1. Al2 Pb1 S4 (I422): SG4 formation energy per atom -0.9 eV atom⁻¹
2. Ca3 Rh1 Sr1 (Pm-3m): DFT-PBEsol formation energy per atom -0.2 eV atom⁻¹
3. LaTeF (P4/nmm): vdW-DF3-opt1 (remark: doubtful: it includes the strain energy of another functional's geometry) formation energy per atom -2.8 eV atom⁻¹
4. As1 Cd1 Hg1 I3 Zn1 (Pm): PET-OMAD-S (machine-learned potential) formation energy per atom -0.4 eV atom⁻¹
5. Hf1 Si1 Zr1 (P63/mmc): DFT-PBEsol formation energy per atom -0.6 eV atom⁻¹
6. Ba1 La1 Zn4 (P6/mmm): DFT-HSE06 formation energy per atom -0.3 eV atom⁻¹
7. Co3 Hf2 In3 Zn3 Zr1 (Imm2): AM05 (remark: doubtful: it includes the strain energy of another functional's geometry) formation energy per atom -0.2 eV atom⁻¹
8. Cr3 Ti1 W2 (Amm2): AM05 (remark: doubtful: it includes the strain energy of another functional's geometry) formation energy per atom 0.0 eV atom⁻¹
9. Ge1 Si3 W2 (C2): DFT-PBEsol formation energy per atom -0.2 eV atom⁻¹
10. Hf4PtPd (P4/mmm): DFT-r2SCAN formation energy per atom -0.7 eV atom⁻¹
11. Hf1 La2 O5 (Cmcm): r2SCAN+rVV10 (remark: doubtful: it includes the strain energy of another functional's geometry) formation energy per atom -3.7 eV atom⁻¹
12. Al2 As1 In1 P2 (P3m1): PET-MAD-S 1.6 (machine-learned potential) formation energy per atom -0.6 eV atom⁻¹
13. Al2 Po1 S4 (I4/m): rVV10+SOC formation energy per atom -1.0 eV atom⁻¹
14. La3 O10 Pd4 Y1 (Pm): DFT-r2SCAN formation energy per atom -2.4 eV atom⁻¹
15. Mo1 Nb1 Ta1 W1 (Pmmm): PET-MAD-S 1.6 (machine-learned potential) formation energy per atom -0.1 eV atom⁻¹
16. Cd1 Mg1 Sb4 Sn2 (I-4): rev-vdW-DF2 formation energy per atom -0.1 eV atom⁻¹
17. C1 Hf2 N3 Nb2 (Pmm2): PET-OMat-S (machine-learned potential) formation energy per atom -1.2 eV atom⁻¹
18. Ag1 Cu4 Y1 (F-43m): DFT-PBEsol formation energy per atom -0.2 eV atom⁻¹
19. Al3 As1 B1 P3 (Pm): MACE-MPA-0 (machine-learned potential) formation energy per atom -0.3 eV atom⁻¹
20. Ni5 Sn1 (Cmmm): MS-PBEl formation energy per atom -0.1 eV atom⁻¹
21. Al1 C1 La3 (Pm-3m): OFR2 formation energy per atom -0.3 eV atom⁻¹
22. Be2 Mg3 Se5 (R3m): rev-vdW-DF2 formation energy per atom -1.0 eV atom⁻¹
23. Mg2Si2P2SbAs (P1): DFT-r2SCAN formation energy per atom -0.4 eV atom⁻¹
24. Hf1 S4 Se2 Ti2 (P-3m1): DFT-r2SCAN (remark: doubtful: it includes the strain energy of another functional's geometry) formation energy per atom -1.5 eV atom⁻¹